With LDA (VWN), we obtain for a 2D sheet of SbSeCl (space group #166) (3 layers) a computed minimum vertical band gap of 0.862 eV.

With DFT (r2SCAN), we obtain for the point defect N$_{O}$ (site 1 of 3) in Rb$_2$NaMnO$_4$ (space group #11) (1 in 16) a M$_{tot}$ per cell of 7 Bohr magnetons and a maximum atom-resolved spin moment of 1.547 Bohr magnetons.

Calculations on Sc$_2$Hf$_2$Co$_3$ (space group #166) with r2SCAN-L yield a density of states N(E) averaged over approximately E$_F$ ± 0.4 eV of 0.555 states/eV per atom.

With AM05, we obtain for La3ScSn12 (space group P4/mmm) a density of states N(E) averaged over approximately E$_F$ ± 0.4 eV of 0.560 states/eV per atom.

With DFT (r2SCAN), we obtain for ZrNiSi (space group #62) a density of states N(E) averaged over approximately E$_F$ ± 0.4 eV of 0.428 states/eV per atom.

Calculations on W$_3$SeS$_4$Te (space group #8) with rev-vdW-DF2 yield a formation enthalpy of -0.73 eV atom⁻¹.

Calculations on Rh$_2$NiInC (space group #123) with DFT (r2SCAN) yield a lattice parameter along the a axis of 4.073 Å, a length of lattice vector c of 3.888 Å, a mass density of 10.07 g/cm^3, an average nearest-neighbor distance of 2.155 Å and a mean C–neighbor distance (6 nearest neighbors) of 2.006 Å.

Calculations on the point defect V$_{Sr}^{0}$ (site 2 of 2) in Sr$_3$Fe$_2$SnO$_9$ (space group #147) (45-atom cell, from the pure elements) with DFT (r2SCAN) yield a defect formation energy of 8.72 eV.

With DFT (r2SCAN), we obtain for CaMgLa$_4$Se$_2$S$_4$ (space group #6) a formation enthalpy of -2.19 eV atom⁻¹.

Calculations on the point defect Hg$_{In}$ in LaNi$_2$In (space group #51) (1 in 8) with r2SCAN+rVV10 yield a substitution energy of 0.20 eV.

With r2SCAN-L, we obtain for the point defect V$_{Zr}^{0}$ in HfZr$_2$Cr$_2$N$_5$ (space group #12) (30-atom cell, from the pure elements) (remark: doubtful: it includes the strain energy of another functional's geometry) a defect formation energy of 1.85 eV.

Calculations on La$_3$GaSi (space group #11) with DFT-PBEsol yield a mean atomic volume of 26.0 A^3/atom.